## Fe2IrRh6 (C2/m)
DFT-r2SCAN results
magnetic moment: 0.79 Bohr magnetons per atom

## Ti3Co2Al (P4/mmm), (110) surface, 8.0 Å film
DFT-r2SCAN results
remark: doubtful
magnetic moment: 0.09 Bohr magnetons per atom

## monoclinic Co2Pd3Ni4(001) slab (C2/m, #12), 5.5 Å thin film
DFT-r2SCAN results
magnetic moment: 0.95 Bohr magnetons per atom

## Cr3CAs (Cmcm), (110) surface, 11.2 Å film
DFT-PBEsol results
remark: not the ground state; doubtful
magnetic moment: 0.34 Bohr magnetons per atom

## Mn2FeCo, (11-20) film, about 7 Å thick, with Ni for the outermost Mn
DFT-HSE06 results
magnetic moment: 2.54 Bohr magnetons per atom

## tetragonal FeRhCo2(100) slab (I-4m2, #119), 3.6 Å thin film
DFT-PBEsol results
magnetic moment: 1.88 Bohr magnetons per atom

## rhombohedral VSe2 (R3m, #160), 2D sheet, 1 ML
rVV10 results
magnetic moment: 0.33 Bohr magnetons per atom

## trigonal Cs2ScCoBr6(10-10) slab (P-3m1, #164), 13.1 Å thin film
DFT-HSE06 results
magnetic moment: 0.20 Bohr magnetons per atom

## tetragonal Y3Co2Zn(110) slab (P4/mmm, #123), 7.1 Å thin film
DFT-r2SCAN results
magnetic moment: 0.25 Bohr magnetons per atom

## Ru2Ir3Co2 (C2/m)
DFT-PBEsol results
magnetic moment: 0.29 Bohr magnetons per atom

## tetragonal MnCu3Al4(110) slab (P4/mmm, #123), 10.3 Å thin film
HISS results
magnetic moment: 0.44 Bohr magnetons per atom

## K2VBr6, (111) film, about 12 Å thick (on the ordered crystal's own axes), with Cs for the outermost K
HSE12s results
magnetic moment: 0.11 Bohr magnetons per atom